Simulation summary

| crystal | measured | functional | remark | result |
|---|---|---|---|---|
| Cu(110) contact to Ba2BiSbO6(10-14) | - | r2SCAN+rVV10 with HSE06 band edges | this method failed a lab check: a barrier's change between two metals on one substrate | electron barrier height 1.06 eV; hole barrier height 1.65 eV |
| Ni(110) contact to cubic ZrO2(110), lattice match 2 | Ni on ZrO2: Schottky barrier for holes 3.76 eV (single crystal, (001) face, yttria-stabilised substrate, 0.5 monolayer Al at interface, XPS); Ni on ZrO2 (cubic): Schottky barrier for electrons 2.04 eV (single crystal, (001) face, yttria-stabilised, about 0.5 monolayer Al at interface, from gap 5.80 eV minus hole barrier, XPS) | r2SCAN+rVV10 with HSE06 band edges | this method failed a lab check: a barrier's change between two metals on one substrate | electron barrier height 1.69 eV; hole barrier height 3.30 eV |
| Pb(111) bonded to rhombohedral oxyfluoride-structured YOF(0001) | - | r2SCAN+rVV10 with HSE06 band edges | - | electron barrier height 2.86 eV |
| Ru2Si on a GaP(001) substrate | - | r2SCAN with HSE06 band edges | this method failed a lab check: a barrier's change between two contacts on one III–V crystal; this method failed a lab check: a barrier's change between two nitrides or other such compounds on Si or Ge | electron barrier height 1.30 eV; hole barrier height 0.937 eV |
| TiSi2(010) (Fddd) contact to cubic CuI(110) | - | r2SCAN+rVV10 with HSE06 band edges | this method failed a lab check: a barrier's change between two metals on one substrate | electron barrier height 1.55 eV; hole barrier height 1.01 eV |
| LaGe on a SiGe(110) substrate | - | r2SCAN with HSE06 band edges | - | electron barrier height 0.700 eV; hole barrier height 0.334 eV |
| monolayer InSe on Ru(11-20) | - | r2SCAN+rVV10 with HSE06 band edges | the sheet didn't stay whole; this method failed a lab check: a barrier's change between two contacts, against spectra | electron barrier height 0.987 eV; hole barrier height 1.42 eV |
| Ti3AlN(100) contact to CuInTe2(001) | - | r2SCAN+rVV10 with HSE06 band edges | this method failed a lab check: a barrier's change between two metals on one substrate | electron barrier height 0.516 eV; hole barrier height 0.315 eV |
| ZrMo2(111) contact to Nb2O5(100) | - | r2SCAN+rVV10 with HSE06 band edges | this method failed a lab check: a barrier's change between two metals on one substrate | electron barrier height 0.182 eV; hole barrier height 3.92 eV |
| YZn(100) contact to LaN(100) | - | r2SCAN+rVV10 with HSE06 band edges | this method failed a lab check: a barrier's change between two metals on one substrate | electron barrier height -0.478 eV; hole barrier height 1.12 eV |
| Ir(111) contact to SrMg2N2(10-11), lattice match 3 | - | r2SCAN+rVV10 with HSE06 band edges | this method failed a lab check: a barrier's change between two metals on one substrate | electron barrier height 1.91 eV; hole barrier height 1.04 eV |
| ScPt3(100) contact to Ca4P2O(110), lattice match 2 | - | r2SCAN+rVV10 with HSE06 band edges | this method failed a lab check: a barrier's change between two metals on one substrate | electron barrier height 1.01 eV; hole barrier height 1.03 eV |
| monolayer MoS2 on Pd(111) | - | r2SCAN+rVV10 with HSE06 band edges | this method failed a lab check: a barrier's change between two contacts, against spectra | electron barrier height 0.918 eV; hole barrier height 1.16 eV |
| Al(110) contact to GaAs(110) | Al on GaAs: Schottky barrier for electrons 0.796 eV (300 K, n-type FET channel, I-V fit with barrier replaced by V_B/n, ideality factor 1.125, forward I-V), Schottky barrier for holes 0.62 eV (interface Fermi level relative to valence-band maximum) | r2SCAN+rVV10 with HSE06 band edges | this method failed a lab check: a barrier's change between two metals on one substrate | electron barrier height 0.898 eV; hole barrier height 0.407 eV |
| Bi(01-12) contact to BaHfN2(001) | - | r2SCAN+rVV10 with HSE06 band edges | this method failed a lab check: a barrier's change between two metals on one substrate | electron barrier height 1.78 eV; hole barrier height 0.363 eV |
| Ga on AlP(110) | - | r2SCAN with HSE06 band edges | this method failed a lab check: a barrier's change between two contacts on one III–V crystal; this method failed a lab check: a barrier's change between two nitrides or other such compounds on Si or Ge | electron barrier height 0.879 eV; hole barrier height 1.38 eV |
| AlB2-type YSi2(10-11) contact to InGaSb2(100) [zincblende (110)] | - | r2SCAN+rVV10 with HSE06 band edges | this method failed a lab check: a barrier's change between two metals on one substrate | electron barrier height 0.0470 eV; hole barrier height 0.0654 eV |
| Ti5Si3 on Si(110) | - | r2SCAN with HSE06 band edges | this method failed a lab check: a barrier's change on adding atoms | electron barrier height 0.316 eV; hole barrier height 0.803 eV |
| Rh(111) bonded to shcherbinaite-structured V2O5(001) | - | r2SCAN+rVV10 with HSE06 band edges | - | electron barrier height 0.531 eV |
| MnPt(110) contact to RbHoSe2(10-14), lattice match 2 | - | r2SCAN+rVV10 with HSE06 band edges | this method failed a lab check: a barrier's change between two metals on one substrate; 4f levels left out | electron barrier height 0.923 eV; hole barrier height 1.64 eV |
| Ta(110) contact to AlSb(110) | - | r2SCAN+rVV10 with HSE06 band edges | this method failed a lab check: a barrier's change between two metals on one substrate | electron barrier height 0.797 eV; hole barrier height 0.758 eV |
| Hf(0001) contact to SrBi2Ta2O9(110) | - | r2SCAN+rVV10 with HSE06 band edges | this method failed a lab check: a barrier's change between two metals on one substrate | electron barrier height 0.0845 eV; hole barrier height 3.65 eV |
| Au(001) bonded to lithiophosphate-structured Li3PO4(110) | - | r2SCAN+rVV10 with HSE06 band edges | - | electron barrier height 5.05 eV |
| Pt(111) contact to Ca4Sb2O(001) | - | r2SCAN+rVV10 with HSE06 band edges | this method failed a lab check: a barrier's change between two metals on one substrate | electron barrier height 0.578 eV; hole barrier height 0.787 eV |
| Re(0001) bonded to X2 oxyorthosilicate-structured Y2SiO5(−111) | - | r2SCAN+rVV10 with HSE06 band edges | - | electron barrier height 3.00 eV |
| W(110) on Al2SiO5(101) (andalusite structure) | - | r2SCAN+rVV10 with HSE06 band edges | - | electron barrier height 2.77 eV |
| YB2(10-10) contact to CeO2(111) | - | r2SCAN+rVV10 with HSE06 band edges | this method failed a lab check: a barrier's change between two metals on one substrate | electron barrier height 0.733 eV; hole barrier height 2.74 eV |
| TiC(100) contact to AgI(100) | - | r2SCAN+rVV10 with HSE06 band edges | this method failed a lab check: a barrier's change between two metals on one substrate | electron barrier height 1.64 eV; hole barrier height 0.636 eV |
| LaB6(111) contact to SiO2(101) (I-42d) | - | r2SCAN+rVV10 with HSE06 band edges | this method failed a lab check: a barrier's change between two metals on one substrate | electron barrier height 3.38 eV; hole barrier height 4.44 eV |
| Cu(111) contact to rhombohedral MoS2(0001) | - | r2SCAN+rVV10 with HSE06 band edges | this method failed a lab check: a barrier's change between two metals on one substrate | electron barrier height 0.423 eV; hole barrier height 0.988 eV |
| BaNbO3(110) contact to cubic CdS(110) | - | r2SCAN+rVV10 with HSE06 band edges | this method failed a lab check: a barrier's change between two metals on one substrate | electron barrier height -0.487 eV; hole barrier height 2.60 eV |
| FeAl3Si2(001) contact to Cu2CdGeSe4(001) | - | r2SCAN+rVV10 with HSE06 band edges | this method failed a lab check: a barrier's change between two metals on one substrate | electron barrier height -0.539 eV; hole barrier height 1.37 eV |